First-principles data

| compound | space group | method | remark | result | expt. |
|---|---|---|---|---|---|
| Zr2Lu2O7 pyrochlore | - | MACE-MPA-0 (machine-learned potential) | - | Poisson's ratio (Voigt–Reuss–Hill average) 0.277; longitudinal sound speed in the polycrystalline material 6.137 km/s; polycrystalline transverse sound velocity 3.409 km/s; Debye temperature derived from elastic moduli 480.9 K | - |
| cubic BiAuAs | No. 198 | DFT-PBEsol | - | Poisson's ratio (Voigt–Reuss–Hill average) 0.378; longitudinal sound speed in the polycrystalline material 3.265 km/s; polycrystalline transverse sound velocity 1.445 km/s; Debye temperature derived from elastic moduli 169.6 K | - |
| monoclinic MnSbO4 | No. 13 | DFT-PBEsol | - | Poisson's ratio (Voigt–Reuss–Hill average) 0.353; longitudinal sound speed in the polycrystalline material 6.420 km/s; polycrystalline transverse sound velocity 3.059 km/s; Debye temperature derived from elastic moduli 463.1 K | - |
| Li4SSe | P4/mmm | DFT-PBEsol | doubtful | Poisson's ratio (Voigt–Reuss–Hill average) 0.198 | - |
| cubic RuOsTiSi | No. 216 | DFT-PBEsol | - | Poisson's ratio (Voigt–Reuss–Hill average) 0.282 | - |
| monoclinic Bi4CaSrLi8 | No. 10 | DFT-PBEsol | - | Poisson's ratio (Voigt–Reuss–Hill average) 0.181; longitudinal sound speed in the polycrystalline material 3.439 km/s; polycrystalline transverse sound velocity 2.146 km/s; Debye temperature derived from elastic moduli 246.2 K | - |
| cubic FeLiCs2Cl6 | No. 225 | DFT-PBEsol | not the ground state | Poisson's ratio (Voigt–Reuss–Hill average) 0.272; longitudinal sound speed in the polycrystalline material 3.465 km/s; polycrystalline transverse sound velocity 1.940 km/s; Debye temperature derived from elastic moduli 219.9 K | - |
| cubic Ta3Sr4NaO12 | No. 229 | DFT-PBEsol | - | Poisson's ratio (Voigt–Reuss–Hill average) 0.264; longitudinal sound speed in the polycrystalline material 5.993 km/s; polycrystalline transverse sound velocity 3.394 km/s; Debye temperature derived from elastic moduli 474.4 K | - |
| rhombohedral Pt3PdTe8 | No. 148 | DFT-PBEsol | - | Poisson's ratio (Voigt–Reuss–Hill average) 0.356; longitudinal sound speed in the polycrystalline material 3.842 km/s; polycrystalline transverse sound velocity 1.817 km/s; Debye temperature derived from elastic moduli 211.8 K | - |
| orthorhombic PtNi5Co4 | No. 38 | DFT-PBEsol | doubtful: it relaxed to a cell whose proportions differ from the given one's by over 8% | Poisson's ratio (Voigt–Reuss–Hill average) 0.287; longitudinal sound speed in the polycrystalline material 5.994 km/s; polycrystalline transverse sound velocity 3.275 km/s; Debye temperature derived from elastic moduli 490.0 K | - |
| cubic In2Y6NO | No. 225 | DFT-PBEsol | - | Poisson's ratio (Voigt–Reuss–Hill average) 0.219 | - |
| monoclinic Fe4VTi3Ta4 | No. 10 | DFT-r2SCAN | doubtful | Poisson's ratio (Voigt–Reuss–Hill average) 0.282; longitudinal sound speed in the polycrystalline material 5.149 km/s; polycrystalline transverse sound velocity 2.838 km/s; Debye temperature derived from elastic moduli 383.4 K | - |
| Sc4Mn4PbSi3 | I4mm | DFT-r2SCAN | - | Poisson's ratio (Voigt–Reuss–Hill average) 0.209; longitudinal sound speed in the polycrystalline material 5.551 km/s; polycrystalline transverse sound velocity 3.366 km/s; Debye temperature derived from elastic moduli 419.8 K | - |
| tetragonal CuAu6 | No. 139 | PET-OMat-S (machine-learned potential) | - | Poisson's ratio (Voigt–Reuss–Hill average) 0.464; longitudinal sound speed in the polycrystalline material 2.904 km/s; polycrystalline transverse sound velocity 0.752 km/s; Debye temperature derived from elastic moduli 99.30 K | - |
| NiPt2Ag5 | Cmmm | DFT-r2SCAN | - | Poisson's ratio (Voigt–Reuss–Hill average) 0.390; longitudinal sound speed in the polycrystalline material 3.779 km/s; polycrystalline transverse sound velocity 1.605 km/s; Debye temperature derived from elastic moduli 214.6 K | - |
| cubic Ni4TaZr | No. 216 | PET-OMat-S (machine-learned potential) | - | Poisson's ratio (Voigt–Reuss–Hill average) 0.341; longitudinal sound speed in the polycrystalline material 5.130 km/s; polycrystalline transverse sound velocity 2.519 km/s; Debye temperature derived from elastic moduli 354.5 K | - |
| rock salt zinc oxide | No. 225 | vdW-DF-C09 | - | Poisson's ratio (Voigt–Reuss–Hill average) 0.335; longitudinal sound speed in the polycrystalline material 5.899 km/s; polycrystalline transverse sound velocity 2.942 km/s; Debye temperature derived from elastic moduli 462.4 K | ZnO (P63mc): Poisson's ratio = 0.35, longitudinal speed of sound = 6.4 km/s (300 K), transverse speed of sound = 2835 m/s (ceramic, microwave sintered, extrapolated to zero porosity, ultrasonic velocity); ZnO (zincite, P63mc): Debye temperature = 410 K (from elastic constants) |
| Cr2Al3 | P4132 | DFT-PBEsol | - | Poisson's ratio (Voigt–Reuss–Hill average) 0.306; longitudinal sound speed in the polycrystalline material 7.418 km/s; polycrystalline transverse sound velocity 3.923 km/s; Debye temperature derived from elastic moduli 549.3 K | - |
| cubic NbHfBa2O6 | No. 225 | DFT-r2SCAN | - | Poisson's ratio (Voigt–Reuss–Hill average) 0.268; longitudinal sound speed in the polycrystalline material 6.427 km/s; polycrystalline transverse sound velocity 3.619 km/s; Debye temperature derived from elastic moduli 496.2 K | - |
| cubic OsLaRb2O6 | No. 225 | DFT-PBEsol | - | Poisson's ratio (Voigt–Reuss–Hill average) 0.299; longitudinal sound speed in the polycrystalline material 5.452 km/s; polycrystalline transverse sound velocity 2.917 km/s; Debye temperature derived from elastic moduli 389.2 K | - |
| cubic Zn2Ni6N | No. 225 | DFT-PBEsol | - | Poisson's ratio (Voigt–Reuss–Hill average) 0.356; longitudinal sound speed in the polycrystalline material 5.830 km/s; polycrystalline transverse sound velocity 2.754 km/s; Debye temperature derived from elastic moduli 422.7 K | - |
| half-Heusler BiNiZr | - | DFT-PBEsol | - | Poisson's ratio (Voigt–Reuss–Hill average) 0.328; longitudinal sound speed in the polycrystalline material 4.191 km/s; polycrystalline transverse sound velocity 2.120 km/s; Debye temperature derived from elastic moduli 261.4 K | - |
| cubic InZr3B | No. 221 | HISS | - | Poisson's ratio (Voigt–Reuss–Hill average) 0.195 | - |
| Nb3S | Pm-3n | DFT-r2SCAN | - | Poisson's ratio (Voigt–Reuss–Hill average) 0.300; longitudinal sound speed in the polycrystalline material 5.886 km/s; polycrystalline transverse sound velocity 3.148 km/s; Debye temperature derived from elastic moduli 414.5 K | - |